Simulation summary

[r2SCAN+rVV10 on rev-vdW-DF2 geometries] bare (-111)-oriented monoclinic HfO2 surface, ordered monolayer of the thiol C4H10S (R-SH → RS* + H*, R = butyl, H* on a surface anion) (remark: this kind of calculation missed its lab check; at one density or more, protons moved, so the layer isn't quite the equation's product): packing density with the lower energy per molecule (2.29 vs. 4.58) = 2.29 molecules/nm²